| Formula | Symmetry | Case | Functional | Remark | Result |
|---|---|---|---|---|---|
| MoWS<sub>2</sub>Te<sub>2</sub> | - | neutral sulfur vacancy (next to 2 Mo and 1 W) in a sheet, 36-atom cell | DFT-LDA | doubtful | conduction band minimum below the vacuum level 3.79 eV |
| TaNb3Ru4 | P4/mmm | (110) surface, 10.7 Å film | hybrid DFT (HSE06) | doubtful: it includes the strain energy of another functional's geometry | surface energy per unit area 2.53 J m-2 |
| MnBaP<sub>2</sub>Se<sub>8</sub> | P-3 | (10-10) face, 5.3 Å film | PBEsol+DMFT | - | maximum PM-phase persistent d-shell moment 4.234 μB; largest instantaneous d-shell magnetic moment 4.321 μB |
| Ga<sub>3</sub>RhSc<sub>2</sub> | P6<sub>3</sub>/mmc | cadmium replacing gallium, 1 in 18 | r2SCAN+D3(BJ) | doubtful: the average over energy may be far from the value at the Fermi level itself, and can even change the other way | density of states within about 0.4 eV of the Fermi energy 0.491 states/eV per atom |